First-principles data

[TM] ordered Mo₀.₇₅W₀.₂₅ [Pm3̄n], constrained to the Ta₃W lattice: calculated bandgap energy = 0.0 eV